First-principles data

When atomic iodine bound to Rh(111) in the presence of 1.9 preadsorbed Cp ligands per nm² (simulation cell of 1.57 nm² in the surface plane) is calculated with RPBE//rev-vdW-DF2 (remark: the same calculation in rev-vdW-DF2 missed its lab check on clean surfaces; the clean surface's cell may differ in width), the change in adsorption energy from the clean surface (positive if weaker) is 0.09 eV.
When SiH3N(CH3)2 adsorbed on the W-precovered (18.5 nm⁻²), Si-terminated (112) surface of tetragonal WSi2 (simulation cell of 1.24 nm² in the surface plane) is calculated with rev-vdW-DF2 (remark: this method missed its lab check on clean surfaces; a pose with a barely broken bond is lower; an adsorbed state may be short-lived; it may split as it lands; the layer is metastable; it binds differently on the clean surface), the change in adsorption energy from the clean surface (positive if weaker) is -2.61 eV.
We ran optB88-vdW//rev-vdW-DF2 on SiH3SiH2 on Si-precovered (14.8 nm⁻²), Si-terminated Mo3Si(110) (simulation cell of 1.35 nm² in the surface plane) (remark: the same calculation in rev-vdW-DF2 missed its lab check on clean surfaces; an adsorbate has partly split; the layer has a lower arrangement that the search missed) and found that its change in adsorption energy from the clean surface (positive if weaker) is 0.95 eV.
When chd adsorbed on Mo(110) precovered with 2.9 (CH3)3CN per nm² (1.75 nm² cell, chd: 1,3-cyclohexadiene) is calculated with r2SCAN+rVV10//rev-vdW-DF2 (remark: the same calculation in rev-vdW-DF2 missed its lab check on clean surfaces; the clean surface's cell may differ in width), the change in adsorption energy from the clean surface (positive if weaker) is 1.25 eV.
When MoCl5 adsorbed on Si-terminated tetragonal MoSi2(112) precovered with 6.5 CH3 per nm² (simulation cell of 1.24 nm² in the surface plane) is calculated with rev-vdW-DF2 (remark: this method missed its lab check on clean surfaces; the surface itself rearranges; includes a transfer of charge that depends on the cell, and is probably overstated; it may split as it lands; an adsorbed state may be short-lived; the layer has a lower arrangement that the search missed; may include a further rebuilding of the surface; it binds differently on the clean surface), the change in adsorption energy from the clean surface (positive if weaker) is 2.21 eV.
When Ni(CH2CHCH2)Cp adsorbed on Al/Ni-terminated NiAl(110) precovered with 22.4 Ni per nm² (simulation cell of 0.94 nm² in the surface plane) is calculated with optB88-vdW//rev-vdW-DF2 (remark: the same calculation in rev-vdW-DF2 missed its lab check on clean surfaces; it binds differently on the clean surface), the change in adsorption energy from the clean surface (positive if weaker) is -2.63 eV.
When Ru(CO)5 adsorbed on Ru(0001) precovered with 7.5 H per nm² (1.59 nm² cell) is calculated with rev-vdW-DF2 (remark: this method missed its lab check on clean surfaces; a ligand is bound by another atom than usual; it may split as it lands; an adsorbed state may be short-lived), the change in adsorption energy from the clean surface (positive if weaker) is 0.21 eV.
We ran r2SCAN+rVV10//rev-vdW-DF2 on HCO on Ir(111) with 1.9 hfac nm⁻² preadsorbed (1.61 nm² cell, hfac: hexafluoroacetylacetonate) (remark: the same calculation in rev-vdW-DF2 missed its lab check on clean surfaces; the clean surface's cell may differ in width) and found that its change in adsorption energy from the clean surface (positive if weaker) is 0.06 eV.
We ran optB88-vdW//rev-vdW-DF2 on SiH3CH3 on Si-terminated NbSi2(10-12) with a preadsorbed CH3 density of 7.8 × 10¹⁴ cm⁻² (simulation cell of 1.53 nm² in the surface plane) (remark: the same calculation in rev-vdW-DF2 missed its lab check on clean surfaces; the surface itself rearranges; may include a further rebuilding of the surface; it binds differently on the clean surface) and found that its change in adsorption energy from the clean surface (positive if weaker) is 0.31 eV.
We ran RPBE//rev-vdW-DF2 on Co(iPr-amd)2 adsorbed on Si-terminated CoSi2(111) precovered with 4.0 I per nm² (1.49 nm² cell, iPr-amd: N,N'-diisopropylacetamidinate) (remark: the same calculation in rev-vdW-DF2 missed its lab check on clean surfaces; the clean surface was searched harder than the layer; may be bound too weakly, as this method favours another spin; it binds differently on the clean surface) and found that its change in adsorption energy from the clean surface (positive if weaker) is 0.01 eV.
When SiCl4 adsorbed on Co/Si-terminated CoSi(100) precovered with 0.6 iPr-dad per nm² (1.56 nm² cell, iPr-dad: 1,4-diisopropyl-1,4-diazabutadiene) is calculated with rev-vdW-DF2 (remark: this method missed its lab check on clean surfaces; the clean surface's cell may differ in width), the change in adsorption energy from the clean surface (positive if weaker) is -0.06 eV.
We ran RPBE//rev-vdW-DF2 on AlH(CH3)2 adsorbed on Al/Sc-terminated Al3Sc(111) precovered with 5.2 I per nm² (1.16 nm² cell) (remark: the same calculation in rev-vdW-DF2 missed its lab check on clean surfaces; an adsorbed state may be short-lived; it binds differently on the clean surface) and found that its change in adsorption energy from the clean surface (positive if weaker) is 0.69 eV.
When SiH3SiHSiH3 on O-precovered (12.3 O/nm²) Ru/Si-terminated CsCl-type RuSi(110) (simulation cell of 0.97 nm² in the surface plane) is calculated with rev-vdW-DF2 (remark: this method missed its lab check on clean surfaces; the surface itself rearranges; the layer rearranges into a lower form than its reference; a bond is so stretched that an adsorbate may be little more than its pieces; an adsorbed state may be short-lived; the search may have missed a lower arrangement of the layer; may include a further rebuilding of the surface; the clean surface was searched harder than the layer), the change in adsorption energy from the clean surface (positive if weaker) is 2.36 eV.
We ran r2SCAN+rVV10//rev-vdW-DF2 on dmap adsorbed on Ni/Si-terminated NiSi(111) precovered with 13.0 Si per nm² (1.54 nm² cell, dmap: 1-dimethylamino-2-propoxide) (remark: the same calculation in rev-vdW-DF2 missed its lab check on clean surfaces; the search may have missed a lower arrangement of the layer; the clean surface's cell may differ in width) and found that its change in adsorption energy from the clean surface (positive if weaker) is 0.48 eV.
When RuCp2 adsorbed on Al-terminated RuAl(100) precovered with 16.1 H per nm² (simulation cell of 1.61 nm² in the surface plane) is calculated with r2SCAN+rVV10//rev-vdW-DF2 (remark: the same calculation in rev-vdW-DF2 missed its lab check on clean surfaces; it binds differently on the clean surface), the change in adsorption energy from the clean surface (positive if weaker) is -1.06 eV.
We ran optB88-vdW//rev-vdW-DF2 on Cu(hfac)(vtms) adsorbed on Al-terminated θ-CuAl2(001) precovered with 13.7 H per nm² (1.83 nm² cell, hfac: hexafluoroacetylacetonate, vtms: vinyltrimethylsilane, SiC5H12) (remark: the same calculation in rev-vdW-DF2 missed its lab check on clean surfaces; the surface itself rearranges; the layer rearranges into a higher form than its reference, and a lower one may exist; it may split as it lands; may include a further rebuilding of the surface; it binds differently on the clean surface) and found that its change in adsorption energy from the clean surface (positive if weaker) is 0.54 eV.
We ran r2SCAN+rVV10//rev-vdW-DF2 on AlH(CH3)2 adsorbed on Al-terminated γ-TiAl(110) precovered with 10.2 CH3 per nm² (simulation cell of 1.37 nm² in the surface plane) (remark: the same calculation in rev-vdW-DF2 missed its lab check on clean surfaces; the surface itself rearranges; an adsorbed state may be short-lived; it may split as it lands; the layer has a lower arrangement that the search missed; may include a further rebuilding of the surface; the slab's lower magnetic state isn't used; it binds differently on the clean surface) and found that its change in adsorption energy from the clean surface (positive if weaker) is 1.24 eV.
When SiH3N(CH3)2 adsorbed on Si-terminated C54-TiSi2(111) precovered with 3.7 N(CH3)2 per nm² (1.36 nm² cell) is calculated with optB88-vdW//rev-vdW-DF2 (remark: the same calculation in rev-vdW-DF2 missed its lab check on clean surfaces; an adsorbed state may be short-lived; it may split as it lands; it binds differently on the clean surface), the change in adsorption energy from the clean surface (positive if weaker) is 0.41 eV.
When AlCl3 adsorbed on Al-terminated Al3Ta(110) precovered with 8.6 F per nm² (1.4 nm² cell) is calculated with RPBE//rev-vdW-DF2 (remark: the same calculation in rev-vdW-DF2 missed its lab check on clean surfaces; the surface itself rearranges; it binds differently on the clean surface), the change in adsorption energy from the clean surface (positive if weaker) is 1.01 eV.
When SiH2I2 on Si-precovered (11.8 nm⁻²), Si-terminated TaSi2(10-12) (simulation cell of 1.53 nm² in the surface plane) is calculated with r2SCAN+rVV10//rev-vdW-DF2 (remark: the same calculation in rev-vdW-DF2 missed its lab check on clean surfaces; an adsorbed state may be short-lived; it may split as it lands; it binds differently on the clean surface), the change in adsorption energy from the clean surface (positive if weaker) is 0.47 eV.